PBEsol predicts that PtNiCuAl3 in P3m1 (+1.2% uniaxial strain along [1-100]) has an electron-phonon resistivity at 300 K of 10.1 uOhm cm.
PBEsol gives PtPdCu8 in P4/m (with the lattice vectors of Ir8PdPt) a calculated band gap of 0.00 eV.
HSE06 gives SnPb4STe4 in R-3m (+2% equibiaxial strain in (10-10)) a mean atomic volume of 33.1 Å³ per atom.
r2SCAN gives CaTlNaS2 in C2/m a mean atomic volume of 25.8 Å³ per atom.
r2SCAN+D3(BJ) gives Ti2Pt2S3Se5 in Pm (+1.5% uniaxial strain along [001]) a mean atomic volume of 21.1 Å³ per atom.
HSE06 predicts that Bi3Ga4Sb in P-43m has a mean atomic volume of 31.2 Å³ per atom.
rSCAN gives TiTaN in P31m (remark: doubtful: it includes the strain energy of another functional's geometry) a ΔEf of -1.28 eV per atom.
PBEsol predicts that CuBSe2 in C2/m has a ΔEf of -0.07 eV per atom.
r2SCAN gives germanium ditelluride (GeTe2) in Fdd2 (-3% equibiaxial strain in (001)) an a of 13.17 Å, a b-axis length of 25.17 Å, a c of 8.111 Å, a ρ_calc of 4.859 g/cm3, an average nearest-neighbor distance of 2.582 Å and a shortest Ge nearest-neighbour distance of 2.577 Å.
HSE06 gives AuTa in Cmmm an electronic DOS in a window of about ±0.4 eV centered on the Fermi energy of 0.538 states/eV per atom.
PET-MAD-S 1.6 (machine-learned potential) predicts that AlGa2In3P6 in P3m1 has a ΔEf of -0.44 eV per atom.
SG4 predicts that Rh2BaSb in R-3m has a ΔEf of -0.50 eV per atom.
PBEsol predicts that SrBa2As2 in P-3m1 ((0001) plane strained biaxially by +1.5%, remaining dimensions unchanged) has a lowest ω_opt(Γ) (< 0 if imaginary) of 69.65 1/cm.
WC predicts that Ca2AuAs in Fm-3m (remark: without LO-TO splitting) has a highest optical phonon frequency at Γ of 196 1/cm.
PBEsol gives dicobalt boride (Co2B) in I4/mcm (-0.8% equibiaxial strain in (001)) a net spin moment of 0.61 μB/atom. Experiment gives unstrained Co2B (Al2Cu type, I4/mcm) a saturation moment per atom of 0.507 μB (bulk magnetic measurements).
r2SCAN predicts that CsLuO2 in P63/mmc has a static k value of 16.8.
HSE06 gives Sr2Se3 in I41md a mean atomic volume of 28.4 Å³ per atom.
PET-OMat-S (machine-learned potential) predicts that Hg3ZnSe2STe in Pm has a modulus of rigidity (Hill average) of 14.20 GPa, a Hill-averaged Young's modulus of 38.36 GPa, a largest normal-mode wavenumber at the simulation cell's Brillouin-zone center of 261.2 1/cm, a ΔH_mix relative to Hg4Se2STe (Pm) and Zn4Se2STe (Pm) of 7.963 meV/atom, an isotropic Poisson ratio (VRH) of 0.351 and a polycrystalline longitudinal sound velocity of 2.979 km/s.
HSE06 predicts that V2ZrN in P4/nmm has a mean atomic volume of 12.8 Å³ per atom.
MACE-MPA-0 (machine-learned potential) gives PbSr2GeO4 in Pmm2 (remark: doubtful: it relaxed to a cell whose proportions differ from the given one's by over 8%) a mean atomic volume of 22.2 Å³ per atom.
SCAN predicts that La4C3 in I-43d (remark: doubtful: it includes the strain energy of another functional's geometry) has a ΔEf of -0.15 eV per atom.
rVV10 predicts that iodine dioxide fluoride (IO2F) in Cc (+3% equibiaxial strain in (010)) has a mean atomic volume of 16.5 Å³ per atom.
r2SCAN gives LuYCs2S4 in P-3m1 (with the lattice vectors of Cs2LaLuS4) (remark: without LO-TO splitting) a highest optical phonon frequency at Γ of 283 1/cm.
r2SCAN+D3(BJ)-ATM predicts that RuLuNaH6 in F-43m has a ΔEf of -0.59 eV per atom.
MACE-MPA-0 (machine-learned potential) gives PdPtSi4 in P4/mmm (at 15 gigapascals) (remark: doubtful: it relaxed to a cell whose proportions differ from the given one's by over 8%) a mean atomic volume of 15.1 Å³ per atom.
r2SCAN predicts that MnCaC2O6 in R-3 has a ΔEf of -2.12 eV per atom.
HSE12 gives SnKH in P21/m a calculated band gap of 1.04 eV.
PET-OMat-S (machine-learned potential) predicts that Cu2Hf in P6/mmm (+2.25% equibiaxial strain in (0001)) has an elastic strain energy of 6.699 meV/atom and a mean biaxial stress (tension positive) of 3.422 GPa.
PET-OMat-S (machine-learned potential) predicts that ordered Ga0.5Al0.5As in R3m has a lowest ω_opt(Γ) (< 0 if imaginary) of 51.61 1/cm.
r2SCAN predicts that Si2CN4 in Aea2 has a longest center-to-vertex distance in the N coordination polyhedron of 1.728 Å.
AM05 predicts that Cd4S3Se in I4/mmm has a mean atomic volume of 20.5 Å³ per atom.
HSE12s predicts that Au3ZnY2Mg2 in I4mm has a mean atomic volume of 20.7 Å³ per atom.